{"compound": "tetragonal LiPtH2", "space_group": "#123", "method": "DFT-PBEsol", "phonon-limited resistivity at 300 K [μΩ cm]": 5}
{"compound": "tetragonal Ca3Cd4", "space_group": "#139", "method": "DFT-PBEsol", "phonon-limited resistivity at 300 K [μΩ cm]": 16}
{"compound": "cubic MgRh2In", "space_group": "#225", "method": "DFT (r2SCAN)", "phonon-limited resistivity at 300 K [μΩ cm]": 4}
{"compound": "hexagonal MgB", "space_group": "#194", "method": "DFT-PBEsol", "phonon-limited resistivity at 300 K [μΩ cm]": 7}
{"compound": "tetragonal CaRhN", "space_group": "#131", "method": "DFT (r2SCAN)", "phonon-limited resistivity at 300 K [μΩ cm]": 12}
{"compound": "Ti2TcB4", "space_group": "Imm2", "method": "DFT (r2SCAN)", "phonon-limited resistivity at 300 K [μΩ cm]": 29}
{"compound": "cubic Nb3Os", "space_group": "#225", "method": "DFT (r2SCAN)", "phonon-limited resistivity at 300 K [μΩ cm]": 7}
{"compound": "tetragonal Pd5InSi", "space_group": "#123", "method": "DFT (r2SCAN)", "phonon-limited resistivity at 300 K [μΩ cm]": 8}
{"compound": "Sc2IrH2", "space_group": "I4/mmm", "method": "DFT-PBEsol", "phonon-limited resistivity at 300 K [μΩ cm]": 10}
{"compound": "CsAuZn", "space_group": "P4/nmm", "method": "DFT-PBEsol", "phonon-limited resistivity at 300 K [μΩ cm]": 36}
{"compound": "SnNbS2", "space_group": "P-6m2", "method": "DFT-PBEsol", "phonon-limited resistivity at 300 K [μΩ cm]": 25}
{"compound": "Li2MgCd", "space_group": "Fm-3m", "method": "DFT-PBEsol", "phonon-limited resistivity at 300 K [μΩ cm]": 8}
{"compound": "tetragonal Sc3As2S", "space_group": "#139", "method": "DFT (r2SCAN)", "phonon-limited resistivity at 300 K [μΩ cm]": 19}
{"compound": "trigonal LaAlSi2", "space_group": "#164", "method": "DFT (r2SCAN)", "phonon-limited resistivity at 300 K [μΩ cm]": 29}
{"compound": "cubic LiAu3", "space_group": "#221", "method": "DFT-PBEsol", "phonon-limited resistivity at 300 K [μΩ cm]": 8}
{"compound": "tetragonal BaCoRuSb2", "space_group": "#119", "method": "DFT-PBEsol", "phonon-limited resistivity at 300 K [μΩ cm]": 50}
{"compound": "FeSi-type ZrSb", "method": "DFT (r2SCAN)", "phonon-limited resistivity at 300 K [μΩ cm]": 23}
{"compound": "SrMg2Ag2", "space_group": "I4/mmm", "method": "DFT (r2SCAN)", "phonon-limited resistivity at 300 K [μΩ cm]": 10}
{"compound": "rhombohedral NiTe", "space_group": "#166", "method": "DFT (r2SCAN)", "phonon-limited resistivity at 300 K [μΩ cm]": 24}
{"compound": "Pd5TlP", "space_group": "P4/mmm", "method": "DFT (r2SCAN)", "phonon-limited resistivity at 300 K [μΩ cm]": 14}
{"compound": "hexagonal SrIr3B2", "space_group": "#191", "method": "DFT-PBEsol", "phonon-limited resistivity at 300 K [μΩ cm]": 12}
{"compound": "Ta2Si", "space_group": "I4/mcm", "expt.": "resistivity = 124 μΩ cm (293 K)", "method": "DFT-PBEsol", "phonon-limited resistivity at 300 K [μΩ cm]": 37}
{"compound": "CaLa2Si2Te2", "space_group": "R-3m", "method": "DFT (r2SCAN)", "phonon-limited resistivity at 300 K [μΩ cm]": 55}
{"compound": "hexagonal Na2Pt", "space_group": "#191", "method": "DFT-PBEsol", "phonon-limited resistivity at 300 K [μΩ cm]": 8}